Calculated properties

Nb₆YRbCl₁₈ [R3]; r²SCAN+rVV10; average Bader volume of Rb: 27.1 Å3; average Bader volume of Y: 14.1 Å3; average Bader volume of Nb: 13.7 Å3; average Bader volume of Cl: 27.2 Å3
BaAu5Sn2 [Immm]; r2SCAN; average Bader volume of Ba: 26.5 Å3; average Bader volume of Au: 24.0 Å3; average Bader volume of Sn: 20.9 Å3